DFT-PBEsol predicts that FrAg3S2 (space group P-3m1) has an atomic volume of 30.9 Å3/atom.